Calculated properties

ZrTi3O8 [P1] (+0.5% biaxial strain in the (001) plane) was studied in DFT-LDA, where its volume equals 11.8 A^3/atom. Sc2BiAlO6 [P-6m2] (at 16 GPa) was studied in SevenNet-l3i5 (machine-learned potential), where its volume equals 12.0 A^3/atom. Within r2SCAN+rVV10, PbCdTe2 [P3m1] (remark: doubtful: it includes the strain energy of another functional's geometry) is found to have a heat of formation of -0.33 eV/atom. BiMnAl2O6 [R3] was studied in PBE+U, where its computed gap between occupied and unoccupied bands at the sampled k-points (may overestimate the band gap, reported as 0 below 0.1 eV) equals 0.00 eV. Within DFT-LDA, ZnNi$_4$Mn$_2$Ge [C2/m, #12] (-2.4% [001] uniaxial strain) is found to have a total magnetic moment per atom of 1.01 μB per atom. Within PBE+D3(BJ), PtZrS$_4$ [P2/m, #10] is found to have a unit-cell parameter a of 5.608 Å, a lattice parameter b of 3.608 Å, a unit cell dimension c of 5.830 Å, a crystallographic density D$_x$ of 5.843 g/cc, a mean nearest-neighbor separation of 2.451 Å and a conventional unit cell angle β of 92.89 deg. Within TPSS, VNb$_4$TaN$_6$ [P4/mmm, #123] is found to have a total magnetic moment per atom of 0.09 μB per atom. Mo$_2$W [P-3m1, #164] (+2.4% [0001] uniaxial strain) was studied in PET-OMAD-S (machine-learned potential), where its volume equals 15.6 A^3/atom.